rev-vdW-DF2 on r²SCAN+rVV10 geometries run on Hf single atom on a free-standing 1H-MoS2 monolayer with a single O-for-S substitution in the top S layer (remark: not checked against measurements; from below, a trap on the path costs more to leave; assumes that the spin changes freely) finished: Ea for penetration of the sheet from above, from the landing site = 2.91 eV, penetration barrier from below, relative to the landing site = 1.23 eV
rev-vdW-DF2 run on reaction 45/13 Al3Ta(s) + Al(CH3CH(CH2)CH3)3(g) → 37/13 Al4C3(s) + 45/13 TaC(s) + 27/2 H2(g) (remark: this method missed its lab check, putting depositions too far uphill) finished: electronic energy of reaction = 0.26 eV, reaction Gibbs energy at 200 °C with all gaseous species at partial pressures of 1 bar = -9.43 eV, reaction Gibbs energy at 300 °C with all gaseous species at partial pressures of 1 bar = -10.81 eV, reaction Gibbs energy at 400 °C with all gaseous species at partial pressures of 1 bar = -12.23 eV
r²SCAN+rVV10 run on rutile TiO2 with 2 Y for Ti and 1 O vacancy in 8 formula units, lowest arrangement found, (110) film clamped to the lattice of RuO2, space group Cm (remark: not checked against measurements; the rutile cell is partly reconstructed; for one orientation of the dopants) finished: effective coordination number of Y = 5.8, maximum atomic displacement of Y relative to its ideal position = 0.44 Å, maximum atomic displacement of O relative to its ideal position = 0.55 Å
r²SCAN+rVV10 run on (101) surface of α-cristobalite SiO2 with a single-silanol density of 4.9 nm⁻², C atom (in C3H7O2Si; bonded to H and 2 O) of the adsorbed product of the step O-SiMe2(NMe2)* + HCOOH → O-SiMe2(O2CH)* + HNMe2 (earlier: SiMe2(NMe2)2 binds at O-H and loses NMe2 as HNMe2), adsorbed at an areal density of 0.61/nm² (remark: the product may have lower forms) finished: d(C–H) = 1.10 Å, minimum bond distance r_min(C–O) = 1.22 Å, distance from C to its farthest bonded O neighbor = 1.31 Å, height along the surface normal, measured from the adsorbate-free slab's topmost heavy atom = 2.0 Å
RPBE//rev-vdW-DF2 run on (CH3)2NNH2(ads) → N(CH3)2(ads) + NH2(ads) on mixed-terminated (N/Ti) TiN(100) (remark: not checked against measurements) finished: reaction energy at infinite separation of the adsorbed species = -1.65 eV
PBE0-D3(BJ)//ωB97X-D3(BJ) run on the gas-phase dissociative electron attachment e⁻ + CBr2I2 → CBr2I⁻ + I (remark: not checked against measurements) finished: 0 K thermochemical threshold energy = -0.68 eV
HSE06 ΔSCF on r²SCAN geometries run on a-In–Ga–Zn–O with cation ratio In:Ga:Zn = 1:3:6, Ga atom (neighbours O at 1.84, 1.86 and 1.90 Å; H at 1.53 Å; nearest metal Zn at 2.99 Å; 1.53 Å from the defect) at an O vacancy holding two H (charge 0; as two H on metals; the missing O was bonded to 1 In, 1 Ga and 1 Zn; nearest metals Ga at 2.2 Å, Zn at 2.2 Å, In at 2.3 Å, Zn at 3.3 Å and Zn at 3.5 Å) (remark: not checked against measurements; a learned potential made the glass) finished: XPS chemical shift ΔEb of the Ga 2p level relative to its mean in the defect-free film = -0.29 eV
DFT-PBEsol run on (Sc, F)-codoped ZrO2 in the antipolar Pbca structure (3.12% cation and 1.56% anion substitution, respectively), no applied stress, one SQS realization with cell contents Zr31ScO63F (remark: not checked against measurements) finished: short lattice constant of the pseudocubic cell = 5.021 Å, intermediate pseudocubic lattice parameter = 5.074 Å, pseudocubic long-axis length = 5.246 Å